At the AM05 level, FeLa<sub>2</sub>RuSi<sub>4</sub> (space group Amm2, No. 38) (remark: doubtful: it includes the strain energy of another functional's geometry) shows a formation energy of -0.76 eV per atom.